## tetragonal MgLaPtGe2 (space group I-4m2, No. 119)
LDA+U results
density of states N(E) averaged over approximately EF ± 0.2 eV: 0.246 states/eV per atom

## tetragonal BaZn2GaSn (space group I4mm, No. 107)
DFT-PBEsol results
density of states N(E) averaged over approximately EF ± 0.2 eV: 0.325 states/eV per atom
Hill-averaged shear modulus GH: 28.75 GPa
E_VRH: 73.05 GPa
C11: 94.78 GPa
C12: 25.74 GPa
C13: 38.25 GPa

## orthorhombic HfTaCN (space group Pmma, No. 51)
DFT-r2SCAN results
density of states N(E) averaged over approximately EF ± 0.2 eV: 0.263 states/eV per atom

## body-centered cubic K, +2% biaxial strain in the (001) plane
r2SCAN+rVV10 results
density of states N(E) averaged over approximately EF ± 0.2 eV: 0.705 states/eV per atom
avg. Fermi velocity vF: 8.899 10⁵ m/s
strain-induced change in total energy: 0.663 meV atom⁻¹
average in-plane stress (σxx + σyy)/2 (tensile > 0): 0.069 GPa